HgCdZnO3 (space group C2/m, No. 12) | MACE-MPA-0 (machine-learned potential) | V/N: 14.2 Å³ per atom
Sr6GeN2 (space group C2/m, No. 12) | hybrid DFT (HSE06) | near-Fermi-level density of states (DOS, window half-width ≈ 0.2 eV): 0.420 states/eV per atom
wurtzite-stannite CZGS (space group Pmn2_1, No. 31) | hybrid DFT (HSE06) | V/N: 18.9 Å³ per atom
Ga2Y4O (space group I4/mmm, No. 139), (1 0 0)-oriented surface, 11.2-Å-thick slab | DFT-LDA | computed band-gap energy: 0.00 eV
NiTeO4 (space group Imma, No. 74), (1 1 0)-oriented surface, 6.4-Å-thick slab | DFT (r2SCAN) (remark: not the ground state) | net magnetic moment μ: 0.11 μB per atom
AlIn3N3P (space group P3m1, No. 156), carbon incorporated on the nitrogen sublattice (C_N) (next to 1 Al), on 1 of 12 sublattice sites | hybrid DFT (HSE06) | near-Fermi-level density of states (DOS, window half-width ≈ 0.4 eV): 0.057 states/eV per atom
Sn3Sb2As (space group I4/mmm, No. 139), (1 1 0)-oriented surface, 12.0-Å-thick slab | HSE12 (remark: doubtful: it includes the strain energy of another functional's geometry) | surface energy: 0.24 J m⁻²
Cu2Ba3O5, (010) slab, film thickness ~8 Å, plane indexed on the ordered lattice, Sr replacing the outermost Ba atoms | DFT (PBEsol) | net magnetic moment μ: 0.10 μB per atom
CuBC4N4 (copper(I) tetracyanoborate) (space group P-43m, No. 215), nickel incorporated on the boron sublattice (Ni_B), on 1 of 4 sublattice sites | PBEsol+U | computed widest gap in the density of states around E_F: 2.959 eV | computed E_LUMO − E_HOMO: 0.000 eV
SrPdTe (space group P-6m2), (11-20) surface, 9.2 Å film | MVS | ionization potential: 3.82 eV
ZnNb4Ti4 (space group I4/mmm, No. 139), neutral zinc antisite on the niobium site (Zn_Nb), 27-atom host supercell | DFT (r2SCAN) | average outward movement of the atoms coordinating the defect site: -0.005 Å | greatest distance moved by any host atom: 0.182 Å
CoRu5Ta2 (space group P4/mmm, No. 123) | hybrid DFT (HSE06) | ΔE_f: -0.16 eV atom⁻¹